Simulation summary

1. Ca₅MgSTe₅ [Cm, monoclinic]: DFT (PBEsol) E_form -1.57 eV atom⁻¹